DFT results

[r2SCAN on HSE06 geometries] alpha-Al2O3, (Ga_Al + La_Al) complex, charge -1, spin 1/2, about C1 symmetry, nucleus: O with 3 Al at 1.84 to 1.97 Å, 2.28 Å from the atom with the most spin (remark: this charge is never the stable one; in a test radical the isotropic part was over 25% off the all-electron value): ¹⁷O isotropic hyperfine coupling constant = -47.1 MHz, anisotropic part b of the ¹⁷O hyperfine interaction (A∥ = a_iso + 2b) = -4.90 MHz
[DD-PBE0 on HSE06 geometries] baddeleyite-type HfO2, (Lu_Hf + Zr_Hf) complex, charge +1, spin 1, about C1 symmetry, nucleus: O with 2 Hf at 2.11 to 2.27 Å and 1 Lu at 2.25 Å, with the most spin: ¹⁷O isotropic hyperfine coupling constant = -21.8 MHz, anisotropic part b of the ¹⁷O hyperfine interaction (A∥ = a_iso + 2b) = -57.6 MHz, ¹⁷O quadrupole coupling constant = -13.6 MHz, site spin magnetisation (Voronoi-cell integration) = 0.784 electrons
[HSE06] periclase (MgO), (Ti_Mg + V_O) complex, charge 0, spin 1, about C4v symmetry, nucleus: O with 5 Mg at 2.08 to 2.10 Å and 1 Ti at 2.27 Å, 2.27 Å from the atom with the most spin: ¹⁷O isotropic hyperfine coupling constant = 0.37 MHz, anisotropic part b of the ¹⁷O hyperfine interaction (A∥ = a_iso + 2b) = 0.75 MHz, ¹⁷O quadrupole coupling constant = -0.39 MHz, η = 0.00, site spin magnetisation (Voronoi-cell integration) = 0.032 electrons, PAW-sphere p spin population of the atom = 0.006 electrons
[DD-PBE0 on HSE06 geometries] low quartz (SiO2), (Ge_Si + Sn_Si) complex, charge -1, spin 1/2, about C1 symmetry, nucleus: O with 1 Ge at 1.71 Å and 1 Sn at 2.08 Å, 2.08 Å from the atom with the most spin (remark: a lower, rearranged state exists): ¹⁷O isotropic hyperfine coupling constant = -125 MHz, anisotropic part b of the ¹⁷O hyperfine interaction (A∥ = a_iso + 2b) = -40.3 MHz, site spin magnetisation (Voronoi-cell integration) = 0.234 electrons
[DD-PBE0 on HSE06 geometries] tetragonal HfSiO4 (space group I41/amd), (P_Si + Ti_Hf) complex, charge -2, spin 1/2, about C1 symmetry, nucleus: O with 1 P at 1.57 Å, 1 Hf at 2.10 Å and 1 Ti at 2.55 Å, 2.55 Å from the atom with the most spin: ¹⁷O isotropic hyperfine coupling constant = -5.71 MHz, anisotropic part b of the ¹⁷O hyperfine interaction (A∥ = a_iso + 2b) = -0.77 MHz, ¹⁷O quadrupole coupling constant = -5.51 MHz, site spin magnetisation (Voronoi-cell integration) = 0.005 electrons
[r2SCAN on HSE06 geometries] tetragonal ZrSiO4 (space group I41/amd), (V_O + V_O) complex, charge +1, spin 1/2, about C2v symmetry, nucleus: O with 1 Si at 1.63 Å and 2 Zr at 2.16 to 2.24 Å, 3.52 Å from the atom with the most spin, mean of 4 alike (remark: in a test radical the isotropic part was over 25% off the all-electron value): ¹⁷O isotropic hyperfine coupling constant = -3.87 MHz, anisotropic part b of the ¹⁷O hyperfine interaction (A∥ = a_iso + 2b) = -1.71 MHz
[HSE06] HfZrO4 (space group Pc), (La_Hf + Mg_Hf) complex, polar orthorhombic phase, Hf and Zr in alternate (001) planes, charge 0, spin 1/2, about C1 symmetry, nucleus: O with 2 Hf at 2.08 to 2.14 Å, 1 O at 2.15 Å and 1 Zr at 2.22 Å, 2.15 Å from the atom with the most spin (remark: a lower, rearranged state exists): ¹⁷O isotropic hyperfine coupling constant = -62.8 MHz, anisotropic part b of the ¹⁷O hyperfine interaction (A∥ = a_iso + 2b) = -59.6 MHz, ¹⁷O quadrupole coupling constant = -4.98 MHz, η = 0.17, site spin magnetisation (Voronoi-cell integration) = 0.361 electrons, s-projected spin magnetization within the atom's PAW sphere = 0.010 electrons
[DD-PBE0 on HSE06 geometries] wurtzite ZnO (space group P63mc), vanadium-on-Zn substitution, charge +1, spin 1, about C3v symmetry, nucleus: O with 1 V at 1.92 Å and 3 Zn at 2.02 Å, 1.92 Å from the atom with the most spin: ¹⁷O isotropic hyperfine coupling constant = 2.55 MHz, anisotropic part b of the ¹⁷O hyperfine interaction (A∥ = a_iso + 2b) = 2.10 MHz, ¹⁷O quadrupole coupling constant = 0.08 MHz, site spin magnetisation (Voronoi-cell integration) = 0.035 electrons
[PBEsol on HSE06 geometries] cubic Y2O3 (space group Ia-3), (F_O + Zr_Y) complex, charge -1, spin 1/2, on the Y site with 6 O at a mean 2.28 Å, about C1 symmetry, nucleus: O with 4 Y at 2.22 to 2.30 Å, 4.07 Å from the atom with the most spin: ¹⁷O isotropic hyperfine coupling constant = -14.6 MHz, anisotropic part b of the ¹⁷O hyperfine interaction (A∥ = a_iso + 2b) = -3.24 MHz, ¹⁷O quadrupole coupling constant = 0.91 MHz, site spin magnetisation (Voronoi-cell integration) = 0.064 electrons
[DD-PBE0 on HSE06 geometries] β-Ga2O3 (space group C2/m), (Zn_Ga + H_i) complex, charge +1, spin 1/2, on the Ga site with 4 O at a mean 1.84 Å, about C1 symmetry, nucleus: O with 2 Ga at 1.91 to 2.04 Å and 1 Zn at 2.01 Å, with the most spin: ¹⁷O isotropic hyperfine coupling constant = -68.9 MHz, anisotropic part b of the ¹⁷O hyperfine interaction (A∥ = a_iso + 2b) = -117 MHz, ¹⁷O quadrupole coupling constant = -10.4 MHz, site spin magnetisation (Voronoi-cell integration) = 0.751 electrons
[r2SCAN on HSE06 geometries] α-quartz GeO2 (space group P3121), (Al_Ge + P_Ge) complex, charge +1, spin 1/2, about C1 symmetry, nucleus: O with 1 Ge at 1.83 Å and 1 Al at 1.85 Å, with the most spin (remark: HSE06, which gave the structure, may spread the hole too far; in a test radical the isotropic part was over 25% off the all-electron value): ¹⁷O isotropic hyperfine coupling constant = -79.2 MHz, anisotropic part b of the ¹⁷O hyperfine interaction (A∥ = a_iso + 2b) = -102 MHz
[PBEsol on HSE06 geometries] rutile (TiO2), Y_Ti, charge 0, spin 1/2, about C1 symmetry, nucleus: O with 3 Ti at 1.93 to 2.04 Å, 2.73 Å from the atom with the most spin: ¹⁷O isotropic hyperfine coupling constant = -4.09 MHz, anisotropic part b of the ¹⁷O hyperfine interaction (A∥ = a_iso + 2b) = -7.04 MHz, ¹⁷O quadrupole coupling constant = 0.90 MHz, site spin magnetisation (Voronoi-cell integration) = 0.044 electrons
[r2SCAN on HSE06 geometries] baddeleyite (ZrO2), (C_O + Ti_Zr) complex, charge -1, spin 1/2, on the O site with 4 Zr at a mean 2.21 Å, about C1 symmetry, nucleus: O with 3 Zr at 2.12 to 2.21 Å and 1 Ti at 2.32 Å, 2.57 Å from the atom with the most spin (remark: this charge is never the stable one; in a test radical the isotropic part was over 25% off the all-electron value): ¹⁷O isotropic hyperfine coupling constant = -24.9 MHz, anisotropic part b of the ¹⁷O hyperfine interaction (A∥ = a_iso + 2b) = -9.60 MHz
[DD-PBE0 on HSE06 geometries] hexagonal La2O3, Sn_La, charge -2, spin 1/2, about C1 symmetry, nucleus: O with 4 La at 2.34 to 2.58 Å, 3.46 Å from the atom with the most spin (remark: this charge is never the stable one): ¹⁷O isotropic hyperfine coupling constant = -11.0 MHz, anisotropic part b of the ¹⁷O hyperfine interaction (A∥ = a_iso + 2b) = -4.40 MHz, ¹⁷O quadrupole coupling constant = -1.13 MHz, site spin magnetisation (Voronoi-cell integration) = 0.057 electrons
[HSE06] tetragonal SrTiO3 (space group I4/mcm), Ru on Ti's site, charge 0, spin 1, about C1 symmetry, nucleus: O with 1 Ru at 1.94 Å, 1 Ti at 1.99 Å and 2 Sr at 2.68 to 2.69 Å, 1.94 Å from the atom with the most spin (remark: some of the distortion may be the host's own): ¹⁷O isotropic hyperfine coupling constant = -3.83 MHz, anisotropic part b of the ¹⁷O hyperfine interaction (A∥ = a_iso + 2b) = 5.82 MHz, ¹⁷O quadrupole coupling constant = -3.40 MHz, η = 0.02, site spin magnetisation (Voronoi-cell integration) = 0.143 electrons, s-projected spin magnetization within the atom's PAW sphere = 0.002 electrons
[HSE06] cubic In2O3, Be_In, charge 0, spin 1/2, on the In site with 6 O at a mean 2.19 Å, about C1 symmetry, nucleus: O with 4 In at 2.16 to 2.28 Å, 2.62 Å from the atom with the most spin (remark: a lower, rearranged state exists): ¹⁷O isotropic hyperfine coupling constant = -15.3 MHz, anisotropic part b of the ¹⁷O hyperfine interaction (A∥ = a_iso + 2b) = -15.8 MHz, ¹⁷O quadrupole coupling constant = -1.15 MHz, η = 0.31, site spin magnetisation (Voronoi-cell integration) = 0.088 electrons, s-projected spin magnetization within the atom's PAW sphere = 0.003 electrons
[PBEsol on HSE06 geometries] rutile SnO2, (Ta_Sn + V_Sn) complex, charge -2, spin 1/2, about C1 symmetry, nucleus: O with 3 Sn at 2.07 to 2.08 Å, 2.63 Å from the atom with the most spin: ¹⁷O isotropic hyperfine coupling constant = -8.18 MHz, anisotropic part b of the ¹⁷O hyperfine interaction (A∥ = a_iso + 2b) = -16.9 MHz, ¹⁷O quadrupole coupling constant = 4.99 MHz, site spin magnetisation (Voronoi-cell integration) = 0.104 electrons